| Compound | Case | Functional | Result |
|---|---|---|---|
| first transition state in the aqueous cleavage of the Ge-Ge bond of Ge(OH)-Ge at a corner of a ten-atom cage cut from germanium and capped with H, as on a (111) face (a cluster model of germanium) by HF | 3 further explicit waters, etchant at 1 mol/L, associative path; at this point: Ge-F forms | B3LYP-D4/C-PCM | Ge-Ge distance (bond to the leaving group) 2.445 Å; magnitude of the imaginary frequency 68 cm-1; Ge-F distance (forming bond) 2.554 Å; angle between the forming bond and the bond to the leaving group 80 degrees |
| intermediate in the aqueous cleavage of the Ge-Ge bond of GeH(GeH3)2-GeH3 (a cluster model of germanium) by HF with H3O⁺ | 3 further explicit waters, etchant at 1 mol/L, its parts already together, dissociative path; at this point: with the bond broken and nothing in its place | B3LYP-D4/C-PCM | Ge-Ge distance (bond to the leaving group) 3.156 Å |
| the second intermediate in the aqueous cleavage of the Ge-Ge bond of GeH(OH)2-GeH3 (a cluster model of germanium) by HF with H3O⁺ | 3 further explicit waters, etchant at 1 mol/L, its parts already together, associative path; at this point: with the bond broken and a new group on the center | B3LYP-D4/C-PCM | Ge-Ge distance (bond to the leaving group) 4.272 Å; Ge-F distance (new bond) 1.782 Å; angle between the new bond and the bond to the leaving group 139 degrees |
| second intermediate in the aqueous cleavage of the Ge-Ge bond of Ge(OGeH3)2(GeH3)-GeH3 (a cluster model of germanium under its native oxide) by F⁻ | 3 further explicit waters, etchant at 1 mol/L, direct path with no adduct; at this point: with the bond broken and a new group on the center | B3LYP-D4/C-PCM | Ge-Ge distance (bond to the leaving group) 4.485 Å; Ge-F distance (new bond) 1.873 Å; angle between the new bond and the bond to the leaving group 136 degrees |
| transition state 2 in the aqueous-phase scission of the Ge-Ge bond of Ge(OH)2F-GeH3, a cluster model of Ge, by the HF2⁻ anion | 3 further explicit waters, etchant at 1 mol/L, associative path; at this point: Ge-F forms and 2 H transfers | B3LYP-D4/C-PCM | Ge-Ge distance (bond to the leaving group) 2.433 Å; magnitude of the imaginary frequency 66 cm-1; Ge-F distance (forming bond) 2.618 Å; angle between the forming bond and the bond to the leaving group 72 degrees |
| second transition state in the aqueous cleavage of the Ge-Ge bond of GeH(OH)2-GeH3 (a cluster model of germanium) by water (helped by NH3) | 3 further explicit waters, etchant at 1 mol/L, associative path; at this point: Ge-Ge breaks | B3LYP-D4/C-PCM | Ge-Ge distance (bond to the leaving group) 3.385 Å; magnitude of the imaginary frequency 56 cm-1 |
| second transition state in the aqueous oxidation of the Ge-Ge bond of GeH(OH)2-GeH3 (a cluster model of germanium) by H2O2 with F⁻ | 3 further explicit waters, etchant at 1 mol/L, its parts already together, multistep oxidation; at this point: Ge-O forms, Ge-Ge breaks, O-O breaks and H transfer | B3LYP-D4/C-PCM | Ge-Ge distance (bond to the leaving group) 2.596 Å; magnitude of the imaginary frequency 537 cm-1 |
| intermediate in the aqueous oxidation of the Ge-Ge bond of Ge(OH)F2-GeH3 (a cluster model of germanium) by HO2⁻ | 3 further explicit waters, etchant at 1 mol/L, multistep oxidation; at this point: with the bond broken and nothing in its place | B3LYP-D4/C-PCM | Ge-Ge distance (bond to the leaving group) 5.669 Å |
| third transition state in the aqueous cleavage of the Ge-Ge bond of Ge(GeH3)(OH)2-GeH3 (a cluster model of germanium) by OH⁻ | 2 further explicit waters, etchant at 1 mol/L, associative path; at this point: H transfer | B3LYP-D4/C-PCM | Ge-Ge distance (bond to the leaving group) 4.135 Å; magnitude of the imaginary frequency 1384 cm-1 |
| second intermediate in the aqueous cleavage of the Ge-Ge bond of Ge(GeH3)(OH)2-GeH3 (a cluster model of germanium) by OH⁻ | no further explicit waters, etchant at 1 mol/L, associative path; at this point: with the bond broken and a new group on the center | B3LYP-D4/C-PCM | Ge-Ge distance (bond to the leaving group) 4.184 Å |
| the transition state in the aqueous oxidation of the Ge-Ge bond of GeH3-GeH3 (a cluster model of germanium) by H2O2 with HCl | 3 further explicit waters, etchant at 1 mol/L, its parts already together, one-step oxidation; at this point: 2 Ge-O bonds form, Ge-Ge breaks, O-O breaks and H transfer | B3LYP-D4/C-PCM | Ge-Ge distance (bond to the leaving group) 2.591 Å; magnitude of the imaginary frequency 583 cm-1; Ge-O distance (forming bond) 2.449 Å; angle between the forming bond and the bond to the leaving group 58 degrees |
| second transition state in the aqueous cleavage of the Ge-Ge bond of Ge(GeH3)(OH)2-GeH3 (a cluster model of germanium) by water | 2 further explicit waters, in pure water, direct path with no adduct; at this point: H transfer | B3LYP-D4/C-PCM | Ge-Ge distance (bond to the leaving group) 4.854 Å; magnitude of the imaginary frequency 578 cm-1 |
| third transition state in the aqueous cleavage of the Ge-Ge bond of Ge(GeH3)(OH)2-GeH3 (a cluster model of germanium) by HF | 4 further explicit waters, etchant at 1 mol/L, associative path; at this point: H transfer | B3LYP-D4/C-PCM | Ge-Ge distance (bond to the leaving group) 4.528 Å; magnitude of the imaginary frequency 845 cm-1 |